Simulation summary

According to PBE, CoPd2Ni (Pmm2, #25) has an a-axis lattice constant of 2.678 angstrom, a b of 3.659 angstrom, a c lattice constant of 5.429 angstrom, a ρ of 10.32 g/cc and an average nearest-neighbour interatomic distance of 2.542 angstrom.

At the PBE0@PBE level, Zn5HgTe6 (P3m1, #156) shows a calculated bandgap of 1.78 eV.

At the r2SCAN level, MnCo (P-6m2, #187) (+3% [0001] uniaxial strain, lateral dimensions fixed) shows an average nearest-neighbour interatomic distance of 2.441 angstrom, a minimum distance from Mn to its nearest neighbors of 2.441 angstrom and a largest Mn–ligand distance in the first coordination shell of 2.460 angstrom.

At the HSE06@PBE level, orthorhombic tridymite (silicon(IV) oxide) (C2221, #20) (biaxially strained by -2% in the (001) plane) shows a calculated bandgap of 7.31 eV. Measurements on unstrained SiO2 (amorphous, fused silica) find a band gap of 9.0 eV (298 K).

According to r2SCAN0, cadmium manganite (CdMn2O4) (I41/a, #88) (remark: not the ground state) has a highest spin magnetic moment among all atomic sites of 3.834 Bohr magnetons.

According to WC, δ-niobium(III) nitride (remark: doubtful) has a DOS near EF (about ±0.2 eV) of 0.436 states/eV per atom.

At the r2SCAN+D4 level, rock-salt carborundum (Fm-3m, #225) (remark: doubtful: it includes the strain energy of another functional's geometry) shows a formation energy of 0.43 eV/atom. Experiment gives SiC (3C, F-43m) a formation enthalpy of -66.9 kJ/mol (300 K).

According to MACE-MPA-0 (machine-learned potential), Ag2PbAsI (P3m1) has a modulus of rigidity (Hill average) of 9.37 GPa, an isotropic Young's modulus in the Voigt–Reuss–Hill (VRH) scheme of 25.42 GPa, a single-crystal elastic constant C11 of 47.99 GPa, a single-crystal elastic constant C12 of 25.00 GPa, a single-crystal elastic constant C13 of 21.53 GPa and a single-crystal elastic constant C33 of 36.60 GPa.